Calculated properties

Q: What does GAM give for Cu3Au4 (I4/mmm)?
A: The N(E) within ~0.4 eV of EF is 0.285 states/eV per atom.

Task: estimate the r²SCAN result for a neutral F interstitial in GaB2As2Sb (Cm) (30 atoms per supercell) (remark: doubtful: the average over energy may be far from the value at the Fermi level itself, and can even change the other way).
Answer: N(E) within ~0.4 eV of EF 0.077 states/eV per atom

Task: estimate the OFR2 result for Ti5Ni4Pd2Al (Imm2).
Answer: N(E) within ~0.4 eV of EF 0.908 states/eV per atom, near-EF spin polarization 9.29 % and largest local magnetic moment (spin contribution) 0.704 μ_B

Q: What does r²SCAN give for Zn-site Cu in ZnAuNi2 (P4/mmm) (sublattice concentration 1/8)?
A: The N(E) within ~0.4 eV of EF is 0.755 states/eV per atom, the near-EF spin polarization is -58.69 %, the total spin moment ms of the cell is 6.512 μ_B and the largest local magnetic moment (spin contribution) is 0.461 μ_B.

Task: estimate the r2SCAN+rVV10 result for vanadium-site Ru in MAX-phase GaV2C (sublattice concentration 1/16).
Answer: N(E) within ~0.4 eV of EF 0.556 states/eV per atom

Task: estimate the mBEEF result for Nb-site Ta in AlFeMnNb (F-43m) (sublattice concentration 1/8).
Answer: N(E) within ~0.4 eV of EF 0.612 states/eV per atom, near-EF spin polarization -26.34 %, total spin moment ms of the cell 39.75 μ_B and largest local magnetic moment (spin contribution) 3.495 μ_B

Q: What does optB88-vdW give for a neutral H interstitial in Zn3Sr4Si (Pmm2) (32 atoms per supercell)?
A: The N(E) within ~0.4 eV of EF is 0.692 states/eV per atom.

Task: estimate the optPBE-vdW result for a neutral Ge-on-C antisite in SnSi4C2Ge3 (Cm) (30 atoms per supercell).
Answer: N(E) within ~0.4 eV of EF 0.146 states/eV per atom

Task: estimate the r²SCAN result for Ti substituting for Ca in Ca2PdIn8 (P4/mmm) (12.5% Ti).
Answer: N(E) within ~0.4 eV of EF 0.419 states/eV per atom

Task: estimate the r²SCAN result for Ni-site Au in Ni2Nb (Fd-3m) (sublattice concentration 1/16).
Answer: N(E) within ~0.4 eV of EF 0.949 states/eV per atom, near-EF spin polarization 7.75 %, total spin moment ms of the cell 11.19 μ_B and largest local magnetic moment (spin contribution) 0.652 μ_B

Task: estimate the r2SCAN+SOC result for Ti5Si4 (P4_12_12).
Answer: N(E) within ~0.4 eV of EF 0.598 states/eV per atom

Task: estimate the vdW-DF-cx result for Ga-site Si in Sn6GaBa2 (Fm-3m) (sublattice concentration 1/4).
Answer: N(E) within ~0.4 eV of EF 0.528 states/eV per atom

Task: estimate the r2SCAN+D3(BJ) result for Sn-site As in Bi2SnPd6 (Cm) (sublattice concentration 1/4).
Answer: N(E) within ~0.4 eV of EF 0.357 states/eV per atom

Q: What does TM give for InNi3Ag (C2/m)?
A: The N(E) within ~0.4 eV of EF is 0.963 states/eV per atom, the near-EF spin polarization is -17.79 % and the largest local magnetic moment (spin contribution) is 0.316 μ_B.

Q: What does r2SCAN+rVV10 give for Si-site Ga in Co7Y3Si2 (C2/m) (sublattice concentration 1/6)?
A: The N(E) within ~0.4 eV of EF is 0.718 states/eV per atom, the near-EF spin polarization is -33.59 %, the total spin moment ms of the cell is 20.49 μ_B and the largest local magnetic moment (spin contribution) is 1.837 μ_B.

Task: estimate the vdW-DF result for Sn4AgSb5 (I4/mmm).
Answer: N(E) within ~0.4 eV of EF 0.509 states/eV per atom

Task: estimate the r²SCAN result for Ti substituting for Mn in MnFePt3Ni3 (P-4m2) (1 in 4).
Answer: N(E) within ~0.4 eV of EF 0.491 states/eV per atom, near-EF spin polarization -32.52 %, total spin moment ms of the cell 37.99 μ_B and largest local magnetic moment (spin contribution) 4.058 μ_B

Q: What does GGA-PBEsol give for SnHfS2 (R-3m)?
A: The N(E) within ~0.4 eV of EF is 0.433 states/eV per atom.

Task: estimate the r2SCAN+D3(BJ) result for a neutral Al-on-Ga antisite in Al6Ga2Sr (P4/mmm) (36 atoms per supercell).
Answer: N(E) within ~0.4 eV of EF 0.393 states/eV per atom

Task: estimate the r2SCAN+rVV10 result for Mg substituting for Nb in 2H-NbS2 (P63/mmc) (1 in 8) (remark: doubtful: a missing or small moment may come from starting with too little spin, or none).
Answer: N(E) within ~0.4 eV of EF 0.561 states/eV per atom

Task: estimate the HSE06 result for Ni8MoV (P4/m).
Answer: N(E) within ~0.4 eV of EF 0.615 states/eV per atom, VRH shear modulus G 88.76 GPa, Young's modulus (Voigt–Reuss–Hill average) 236.8 GPa, maximum phonon frequency at Γ (simulation cell) 272.2 1/cm, enthalpy of mixing ΔH_mix from the I4/m end members MoNi4 and VNi4 -0.009 meV per atom and ν (Hill average) 0.334

Task: estimate the HSEsol+SOC result for VCo3Si5 (I-4m2).
Answer: N(E) within ~0.4 eV of EF 0.261 states/eV per atom

Q: What does BEEF-vdW give for MoSi2-type Pd2Hf?
A: The N(E) within ~0.4 eV of EF is 0.562 states/eV per atom.

Task: estimate the HSE06 result for the neutral Zr vacancy in Pd9Zr2Ca (P4/mmm) (24 atoms per supercell).
Answer: N(E) within ~0.4 eV of EF 0.432 states/eV per atom